Calculated properties

vulcanite CuTe (Pmmn) (+1.5% biaxial strain in the (001) plane) was studied in r2SCAN+rVV10, where its calculated band gap equals 0.0 eV.
Within HSE06, monoclinic ZrLi₂Na₂O₄ (C2/m) is found to have a calculated band gap of 5.1 eV.
Experiment gives unstrained Ga2S3 (Cc) a band gap of 2.8 eV. hexagonal gallium(III) sulfide (-1% isotropic strain within the (0001) plane) was studied in HSE06, where its calculated band gap equals 2.9 eV.
InGaNSb (Pm) was studied in HISS, where its calculated band gap equals 0.0 eV.
Within r2SCAN, hexagonal Mo₄GeC₂Sb (P6̄m2) is found to have a calculated band gap of 0.0 eV.
triclinic PbMg₂SiPAs₃ (P1) was studied in PBEsol, where its calculated band gap equals 0.6 eV.
Within B1WC, tetragonal rubidium hexabromostannate (I4/m) is found to have a calculated band gap of 2.4 eV.
monoclinic In₄BAs₂PSb₂ (Cm) (-1.6% isotropic strain within the (001) plane) was studied in HSE06, where its calculated band gap equals 0.4 eV.